Calculated properties

We ran HSE06 on tetragonal calcium osmium platinum silicide (CaOsPtSi2) (space group I-4m2) (remark: doubtful: it includes the strain energy of another functional's geometry) and found that its formation energy is -0.9 eV/atom.
When tetragonal Pb2SSe (space group I41/amd) is calculated with PBEsol, the formation energy is -0.5 eV/atom.